[DFT-r2SCAN] ordered AgGa0.5Al0.5 in C2/c: electron occupation of the 3p subshell per aluminum atom = 2.3, DOS-weighted average of E − EF over occupied Al 3p states = -4.22 eV
[DFT-HSE06] LaMgON in Pca21: computed Eg^dir = 2.56 eV, computed band gap including spin-orbit coupling = 2.51 eV
[DFT-r2SCAN] Zr6RuSb2 in P-62m: formation enthalpy = -0.66 eV atom⁻¹
[r2SCAN+rVV10 shifted to the HSE06 gap] C8H18N2NiO6 in P21: zero-frequency electronic refractive index = 1.58, electronic part of the relative permittivity (εel) = 2.50, refractive index n (λ = 589 nm) = 1.59, birefringence in the long-wavelength limit = 0.031, refractive-index anisotropy at 589 nm = 0.033, Abbe number = 77
[DFT-r2SCAN] HfCuIn in P63mc: (ρλ)_max (worst transport axis) = 56.4 ×10⁻¹⁶ Ω m²
[DFT-r2SCAN] Ca2Ag3Zn4In in P-4m2: average volume per atom = 20.7 Å³ per atom
[r2SCAN+rVV10] NiPdTe6 in R-3: real part of the dielectric function at 633 nm = -16, imaginary part of the dielectric constant at a wavelength of 633 nm = 28
[r2SCAN+rVV10] FrKTe2 in P-62m: electric field gradient (EFG) Vzz at francium nuclei = -2.75 ×10²¹ V/m², quadrupole asymmetry parameter for francium = 0.08, electric field gradient (EFG) Vzz at potassium nuclei = -0.171 ×10²¹ V/m², quadrupole asymmetry parameter for potassium = 0.29, K quadrupolar coupling magnitude = 0.249 MHz, highest zero-field quadrupole resonance frequency of the K nuclei = 0.126 MHz